Calculated properties

[r2SCAN meta-GGA] CuNi (P-6m2): average band velocity magnitude at E_F = 3.714 10⁵ m/s
[LAK] Au-Hg compound AuHg3 (No. 221) (remark: doubtful): average band velocity magnitude at E_F = 10.65 10⁵ m/s
[DFT (PBE)] PtCoO2 delafossite, -0.75% (0001) biaxial strain: average band velocity magnitude at E_F = 5.369 10⁵ m/s, E(ε) − E(0) = 1.740 meV/atom, mean in-plane stress σ_∥ (positive = tensile) = -3.181 GPa
[r2SCAN meta-GGA] europium manganese oxide (EuMnO2) (No. 166), +2% (0001) biaxial strain (remark: not the ground state): average band velocity magnitude at E_F = 1.395 10⁵ m/s, maximum spin magnetic moment on a single atom = 6.454 Bohr magnetons